DFT results

Al3BP3As (Pmm2), (100) surface, 9.2 Å film by DFT-PBEsol → conduction band minimum below the vacuum level 5.07 eV
CsNaHgTe2 (#119), (100) surface plane, 9.5 Å thick by HISS+SOC → conduction band minimum below the vacuum level 3.09 eV
WMoS4 (#35), two-dimensional (2D) nanosheet, 4-layer-thick film by r²SCAN+D3(BJ) → conduction band minimum below the vacuum level 4.25 eV
NaAgIn2Te4 (#121), (100) surface plane, 16.0 Å thick by r²SCAN+rVV10 → conduction band minimum below the vacuum level 4.36 eV